DFT results

Within r²SCAN on HSE06 geometries, a H–H defect pair (H_i–H_i) in hexagonal boron nitride (at the measured lattice, charge +1, spin 1/2, about Cs symmetry, nucleus: B with 3 N at 1.44 to 1.45 Å, 3.03 Å from the atom with the most spin, mean of 2 alike) (remark: this charge is never the stable one; in a test radical the isotropic part was over 25% off the all-electron value) is found to have an isotropic ¹¹B hyperfine coupling constant of -6.17 MHz and an A_dip(¹¹B) (A∥ = A_iso + 2A_dip) of 0.93 MHz.